Simulation summary

[PBEsol] Fe3InCd2 (P4/mmm, tetragonal) (remark: without LO-TO splitting): ω_max(Γ) = 229 1/cm
[r2SCAN+D3(BJ)] HfZrMoTiO8 (P222), +0.8% uniaxial strain along [010]: highest spin magnetic moment among all atomic sites = 1.191 μB, elastic strain energy = 0.634 meV atom⁻¹, σ_uniaxial (tensile > 0) = 2.334 GPa
[r2SCAN+D3(BJ)] PNO2F6 (C2/m, monoclinic), under biaxial strain of -1% in the (001) plane: mean atomic volume = 11.2 Å³ per atom
[optB86b-vdW] A15 V3Ge (Pm-3n, cubic), +3% uniaxial strain parallel to [110]: near-Fermi-level density of states (DOS, window half-width ≈ 0.2 eV) = 1.474 states/eV per atom
[rVV10] fcc argon: mean atomic volume = 34.6 Å³ per atom
[r²SCAN] ZnInSbTe (R3m), on the lattice of ZnInAsTe: hole eff. mass (directional harmonic avg.) = 0.158 m_0
[r2SCAN+rVV10] NiAs-type ScTe (P63/mmc): bulk modulus = 69 GPa
[r²SCAN] ordered TiCuGe0.5Si0.5Sb (P-4m2, tetragonal), keeping the Zr2Cu2GeSiSb2 lattice: average nearest-neighbor distance ⟨d_NN⟩ = 2.731 Å, average distance from the Ti site to its 8 nearest neighbors = 2.858 Å
[MS1] InGa2BSb4 (R3m, rhombohedral): calculated electronic band gap = 0.00 eV
[HSE06] Ni3Pt4Cu (P4/mmm, tetragonal), at 5 GPa (remark: doubtful): mean atomic volume = 13.3 Å³ per atom
[r²SCAN] Nb3Co2RuSi3 (P3m1): calculated electronic band gap = 0.00 eV
[MS0] Ga4N3P (R3m): 589 nm reflectivity = 18.67 %, n at 589 nm = 2.521, k (589 nm) = 0.045, n at 193 nm = 2.706, k (193 nm) = 2.058
[r²SCAN] NiCu10Al3 (P3m1), at 4 GPa: calculated electronic band gap = 0.00 eV
[r²SCAN] Ag2Au6BiSb (C2, monoclinic): near-Fermi-level density of states (DOS, window half-width ≈ 0.2 eV) = 0.349 states/eV per atom
[SevenNet-l3i5 (machine-learned potential)] Co2In3MnS8 (R-3m, rhombohedral): mean atomic volume = 20.4 Å³ per atom
[BEEF-vdW] Hg4MnSe4Te (I-4): net spin moment = 0.50 Bohr magnetons per atom